DFT results

r²SCAN+rVV10 run on C5HN7 [P2_1/c, No. 14] finished: electron density of states mass = 3.4 m_e, effective density of conduction states at 300 K = 1.6e+20 per cm³, distance to the next conduction band = 0.00 eV, hole mass = 8.0 m_e, hole density of states mass = 8.2 m_e, effective density of valence states at 300 K = 5.9e+20 per cm³
r²SCAN+rVV10 run on C11H12N4O [P-1, No. 2] finished: electron density of states mass = 13 m_e, effective density of conduction states at 300 K = 1.1e+21 per cm³, distance to the next conduction band = 0.11 eV, hole mass = 5.1 m_e, hole density of states mass = 8.5 m_e, effective density of valence states at 300 K = 6.2e+20 per cm³